hexagonal intermetallic Mg$_{3}$Ni$_{2}$AuIn$_{3}$ (space group P-62m) by r2SCAN meta-GGA → energy width ΔE of the hyperbolic window 0.00 eV, average interband ε₂ between 800 and 2500 nm 55
orthorhombic intermetallic Nb$_{6}$Mo$_{5}$Al (space group Immm) by r2SCAN meta-GGA → energy width ΔE of the hyperbolic window 0.00 eV, average interband ε₂ between 800 and 2500 nm 60
trigonal intermetallic Sr$_{6}$Rh$_{2}$Ag (space group P-31m) by r2SCAN meta-GGA → energy width ΔE of the hyperbolic window 0.00 eV, average interband ε₂ between 800 and 2500 nm 26
hexagonal intermetallic Hf$_{3}$Pt$_{3}$Zn$_{2}$ (space group P6$_{3}$/mcm) by r2SCAN meta-GGA → energy width ΔE of the hyperbolic window 0.00 eV, average interband ε₂ between 800 and 2500 nm 37
La2Pt2Au (space group P4/mbm) by r2SCAN meta-GGA → energy width ΔE of the hyperbolic window 0.00 eV, average interband ε₂ between 800 and 2500 nm 34
hexagonal intermetallic LaNi$_{4}$Al$_{6}$ (space group P-6m2) by r2SCAN meta-GGA → energy width ΔE of the hyperbolic window 0.00 eV, average interband ε₂ between 800 and 2500 nm 40
monoclinic intermetallic Sr$_{2}$Ir$_{2}$In$_{3}$Sn (space group Cm) by r2SCAN meta-GGA → energy width ΔE of the hyperbolic window 0.00 eV, average interband ε₂ between 800 and 2500 nm 29
Y2CuAu3Al4 (space group P-4m2) by r2SCAN meta-GGA → energy width ΔE of the hyperbolic window 0.00 eV, average interband ε₂ between 800 and 2500 nm 29
hexagonal intermetallic Ho$_{2}$In (space group P6$_{3}$/mmc) by r2SCAN meta-GGA → energy width ΔE of the hyperbolic window 0.00 eV, average interband ε₂ between 800 and 2500 nm 26
tetragonal intermetallic ScAuGa$_{2}$ (space group P4/mmm) by r2SCAN meta-GGA → energy width ΔE of the hyperbolic window 0.00 eV, average interband ε₂ between 800 and 2500 nm 31
Sr5Cd4In (space group P4/mmm) by r2SCAN meta-GGA → energy width ΔE of the hyperbolic window 0.00 eV, average interband ε₂ between 800 and 2500 nm 21
MgAgGa (space group Pmma) by r2SCAN meta-GGA → energy width ΔE of the hyperbolic window 0.00 eV, average interband ε₂ between 800 and 2500 nm 40